cubic strontium titanate, Co_{Sr} by HSE06 (remark: a charge may not be stable; this method missed its lab check) → highest stable charge 3 e
α-cristobalite SiO2(101) with 4.9 single silanols per nm², reaction O-SiMe2Cl* + O3 → O-SiMeCl(OOOMe)* (oxidant's insertion; following O-H* + SiMe2Cl2 → O-SiMe2Cl* + HCl; the grafted Si is bonded to one O of the surface), 1.63 nm² cell by r2SCAN+rVV10 (remark: not checked against measurements; one determinant describes ozone poorly) → activation barrier (from the adsorbed state) 0.79 eV, transition-state energy (relative to the separated reactants) 0.69 eV, reverse barrier 3.55 eV, overall barrier (largest rise from any state to a later one) 0.79 eV
HfO2 (amorphous, 6.7 surface OH per nm²), surface Hf atom (bonded to 5 O; 3.1 Å below the adsorbate-free surface's top heavy atom) beside reacted SiH2 (turned into H3OSi (with OH from the slab, on O)), coverage 0.84 per nm² by PBEsol ΔSCF on r2SCAN+rVV10 geometries (remark: its lab check passed, but had no case like this; one small patch, and a learned potential made the glass; other products may be lower; less sure, as electrons probably drifted into a level that the hole pulls down; less sure for a transition metal in a compound) → core-level Hf 4f7/2 binding-energy shift (relative to the substrate's own line) -0.14 eV
rhombohedral antimony telluride, As_{i} by HSE06 → distance from the As atom to its nearest neighbour, Te (charge +3) 2.85 Å
HfO2 in the orthorhombic Pbcn structure with 12.5% Al on the cation sublattice and 3.12% charge-compensating vacancies on the O sublattice, clamped to the polar phase's (001) plane at -2% biaxial strain, in its own lowest orientation, one quasi-random Hf28Al4O62 cell by PBEsol (remark: not checked against measurements) → shortest edge of the pseudocubic cell 4.877 Å, middle edge of the pseudocubic cell 5.139 Å, longest edge of the pseudocubic cell 5.633 Å
gaseous MnCp(CO)(SMe2), name: carbonyl(cyclopentadienyl)(dimethyl sulfide)manganese by binary-encounter-Bethe (BEB) theory on G0W0 levels//ωB97X-D3(BJ) (remark: not checked against measurements) → total electron-impact ionization cross section at 50 eV 28.9 Å², total electron-impact ionization cross section at 70 eV 30.7 Å², total electron-impact ionization cross section at 100 eV 30.1 Å², total electron-impact ionization cross section at 200 eV 24.3 Å², total electron-impact ionization cross section at 500 eV 14.6 Å², total electron-impact ionization cross section at 1000 eV 8.92 Å²
α-Ga2O3 (R-3c) with Ti/(Ti+Ga) = 3.12% (1.3×10²¹ cm⁻³), periodic array of neutral dopants, at the undoped r2SCAN lattice, site symmetry 1, no spin-orbit coupling by LAK on r2SCAN geometries (remark: not checked against measurements; another form is close in energy, and other methods may prefer it) → magnetic moment per dopant 0.96 μB, magnetic moment on Ti 0.84 μB, magnetic moment on Ti's neighbors -0.01 μB
monoclinic zirconia, Au_{Zr}, charge -2, spin 1/2, about C1 symmetry, nucleus: Zr with 7 O at 2.07 to 2.30 Å, 3.05 Å from the atom with the most spin by r2SCAN on HSE06 geometries → net spin on the atom (in its Voronoi cell) 0.000 electrons